Calculated properties

- ordered SnS$_{1.2}$Se$_{0.8}$ [Cm], P$_{Se}$ center (site 3 of 4), 1 out of 8: DFT (LDA) (remark: doubtful: it includes the strain energy of another functional's geometry) ΔE$_{sub}$ 1.62 eV
- (11$\bar{2}$0)-oriented ordered Ba$_{0.5}$Sr$_{0.5}$Te surface [R3m], 7.0 Å thick film: DFT-r2SCAN ionization potential (IP) 4.16 eV
- Cs$_2$CaH$_4$ [I4/mmm], Ca$_{i}^{0}$ center, 35-atom host supercell: DFT-r2SCAN largest displacement of a host atom 0.504 Å
- V3Mo2Sn [Cmmm]: MACE-MPA-0 (machine-learned potential) polycrystalline shear modulus in the Voigt-Reuss-Hill approximation 65.20 GPa, Young's modulus E in the Hill approximation 174.7 GPa, highest Gamma-point phonon wavenumber of the calculated cell 275.1 cm^-1, ΔE$_{mix}$ vs. Cmmm Mo$_5$Sn and Cmmm V$_5$Sn -111.7 meV atom⁻¹, VRH Poisson's ratio 0.340, polycrystalline longitudinal elastic wave velocity v$_l$ 5.653 km/s